Simulation summary

Q: What does r2SCAN+rVV10 shifted to the HSE06 gap give for Sr4PbSe5 (#87)?
A: The RI at 589 nm (polarization ⊥ c) is 2.57 and the refractive index n in the crystallographic c direction at λ = 589 nm is 2.98.

Q: What does r2SCAN+rVV10 shifted to the HSE06 gap give for GaOBr (#29)?
A: The refractive index at 589 nm for light polarized along a is 1.77, the nb(589 nm) is 1.97 and the refractive index n in the crystallographic c direction at λ = 589 nm is 1.79.

Q: What does r2SCAN+U shifted to the HSE06 gap give for Li2CrP2O7 (P21)?
A: The refractive index at 589 nm approximately along c* is 1.56, the nb(589 nm) is 1.57 and the refractive index at 589 nm for light polarized at 4° to a is 1.58.

Q: What does r2SCAN+rVV10 shifted to the HSE06 gap give for Hg2TlF (Pmmn)?
A: The refractive index at 589 nm for light polarized along a is 3.31, the nb(589 nm) is 4.44 and the refractive index n in the crystallographic c direction at λ = 589 nm is 4.76.

Task: estimate the r2SCAN+U shifted to the HSE06 gap result for CoTaO4 (P2/c).
Answer: nb(589 nm) 2.43, refractive index at 589 nm for light polarized at 37° to a 2.46 and refractive index n for 589 nm light polarised at 39° to the c axis 2.54

Task: estimate the r2SCAN+rVV10 shifted to the HSE06 gap result for K3Pm2BiSe6 (#12).
Answer: RI (λ = 589 nm, ⊥ ab plane) 2.50, nb(589 nm) 2.76 and refractive index at 589 nm for light polarized along a 2.76

Q: What does r2SCAN+rVV10 shifted to the HSE06 gap give for CsAu3Te2 (#164)?
A: The RI at 589 nm (polarization ⊥ c) is 2.95 and the refractive index n in the crystallographic c direction at λ = 589 nm is 3.04.

Task: estimate the r2SCAN shifted to the HSE06 gap result for Ho3SbO3 (#12).
Answer: refractive index at 589 nm for light polarized at 14° to a 2.83, nb(589 nm) 3.36 and refractive index n for 589 nm light polarised at 42° to the c axis 3.15